Crystal & Symmetry & Case & Method & Germanium-73 quadrupole coupling constant (QCC) [MHz] & Site spin magnetisation (Voronoi-cell integration) [electrons] \\
\hline
alpha-quartz GeO2 & No. 152 & Hf on the Ge site, charge +1, spin 1/2, about C1 symmetry, nucleus: Ge with 4 O at 1.73 to 1.76 Å, 3.59 Å from the atom with the most spin & PBEsol on HSE06 geometries & -14.7 & -0.001 \\